formula  space group  case  theory  remark  result
zinc-blende AlAs  F-43m  Si on Al's site next to interstitial H, charge 0, C3v symmetry, local vibrational mode: the highest of 2, mainly a stretch of Si-H  PBEsol at r2SCAN's lattice  -  harmonic vibrational frequency (64-site supercell, single k-point) 1653 cm-1
bare rutile SnO2(110)  -  ordered monolayer of the amine C18H39N (R-NH2 → RNH2*, R = octadecyl)  BEEF-vdW on rev-vdW-DF2 geometries  this kind of calculation missed its lab check; sensitive to the slab's thickness; at one density or more, not every molecule is bonded to the surface  energetically most favorable coverage on a per-molecule basis (out of 2.33, 3.11 and 4.66) 2.33 molecules/nm²